Calculated properties

formula & case & method & remark & ΔE$_{ads}$ for the molecularly adsorbed state (negative = stable) [eV] \\
\hline
amorphous SiO2 with 4.1 OH per nm² & dimethylbis(methylcyclopentadienyl)hafnium adsorbed on a full inhibitor layer of bis(dimethylamino)dimethylsilane (bound by SiMe2(NMe2)2 + H* → SiC4H12N* + C2H7N; 2.1 per nm²), less one molecule per cell,, 1.45 nm² cell & ωB97M-V//r²SCAN+rVV10 & not checked against measurements; one patch of a glass that a learned potential made; the reference layer relaxed to a lower form; the slab has a lower form & -1.05 \\
bare W(110) & bis(cyclopentadienyl)dihydridomolybdenum adsorbed on a full inhibitor layer of aniline (bound by aniline → C6H6N* + ½ H2; 2.0 per nm²), 1.48 nm² cell & rev-vdW-DF2//r²SCAN+rVV10 & not checked against measurements & -1.09 \\